Simulation summary

With r2SCAN+U, we obtain for double perovskite La2NiTiO6 (at 600 K) a third-order anharmonic force in classically sampled thermal configurations as a percent of the harmonic force of 20, a four-phonon scattering as a percentage of all scattering of heat-carrying phonons of 10 and a wave-like tunneling share of κ_L in percent of 27.
With r²SCAN, we obtain for BaCu2Si2O7 (Pnma) (at 300 K) a third-order anharmonic force in classically sampled thermal configurations as a percent of the harmonic force of 15, a four-phonon scattering as a percentage of all scattering of heat-carrying phonons of 10 and a wave-like tunneling share of κ_L in percent of 14.
Calculations on wolframite NiWO4 (at 300 K) with r2SCAN+U yield a third-order anharmonic force in classically sampled thermal configurations as a percent of the harmonic force of 14, a four-phonon scattering as a percentage of all scattering of heat-carrying phonons of 4 and a wave-like tunneling share of κ_L in percent of 3.
With r²SCAN, we obtain for BaEu2PdO5 (P4/mbm) (at 300 K) a third-order anharmonic force in classically sampled thermal configurations as a percent of the harmonic force of 17, a four-phonon scattering as a percentage of all scattering of heat-carrying phonons of 11 and a wave-like tunneling share of κ_L in percent of 19.
With r2SCAN+rVV10, we obtain for Cd2Sn2Sb3P (C2) (at 300 K) a third-order anharmonic force in classically sampled thermal configurations as a percent of the harmonic force of 19, a four-phonon scattering as a percentage of all scattering of heat-carrying phonons of 16 and a wave-like tunneling share of κ_L in percent of 1.
Calculations on PdCrF6 (P-1) (at 600 K) with r2SCAN+U yield a third-order anharmonic force in classically sampled thermal configurations as a percent of the harmonic force of 27, a four-phonon scattering as a percentage of all scattering of heat-carrying phonons of 12 and a wave-like tunneling share of κ_L in percent of 12.
Calculations on HgCd2Se2S (Cmc21) (at 300 K) with r2SCAN+rVV10 yield a third-order anharmonic force in classically sampled thermal configurations as a percent of the harmonic force of 25, a four-phonon scattering as a percentage of all scattering of heat-carrying phonons of 36 and a wave-like tunneling share of κ_L in percent of 11.
Calculations on α-MoGe2 (at 300 K) with r²SCAN yield a third-order anharmonic force in classically sampled thermal configurations as a percent of the harmonic force of 12, a four-phonon scattering as a percentage of all scattering of heat-carrying phonons of 4 and a wave-like tunneling share of κ_L in percent of 1.
With r²SCAN, we obtain for Rh2O3(II)-type In2O3 (at 600 K) a third-order anharmonic force in classically sampled thermal configurations as a percent of the harmonic force of 23, a four-phonon scattering as a percentage of all scattering of heat-carrying phonons of 7 and a wave-like tunneling share of κ_L in percent of 11.
With r2SCAN+rVV10, we obtain for Y5AgSe8 (F-43m) (at 600 K) a third-order anharmonic force in classically sampled thermal configurations as a percent of the harmonic force of 30, a four-phonon scattering as a percentage of all scattering of heat-carrying phonons of 23 and a wave-like tunneling share of κ_L in percent of 26.
With r2SCAN+rVV10, we obtain for PSe (P21/c) (at 300 K) a third-order anharmonic force in classically sampled thermal configurations as a percent of the harmonic force of 15, a four-phonon scattering as a percentage of all scattering of heat-carrying phonons of 15 and a wave-like tunneling share of κ_L in percent of 14.
With r2SCAN+U, we obtain for Y2MnSnO6 (R3) (at 300 K) a third-order anharmonic force in classically sampled thermal configurations as a percent of the harmonic force of 16, a four-phonon scattering as a percentage of all scattering of heat-carrying phonons of 4 and a wave-like tunneling share of κ_L in percent of 4.